clean W(110) compared with amorphous SiO$_2$ with an OH density of 4.1 nm⁻², initial uptake of isopropoxodimethylaluminium after the inhibitor acetic acid (100 Pa; a layer with a one-molecule gap in each cell wherever it stays), gas-phase precursor at a pressure of 10 Pa
functional: transition-state theory on rev-vdW-DF2//r2SCAN+rVV10 (no better than guessing on published processes)
remark: this method missed its lab check on sticking probabilities; first steps on ideal surfaces, not a film's selectivity; one patch of a glass that a learned potential made; the reference surface relaxed to a lower form; the slab has a lower form; this approach missed its lab check on selectivity; uptake on W(110) is rough
log10 of the uptake rate on W(110) over that on SiO2 (150 °C): -24.2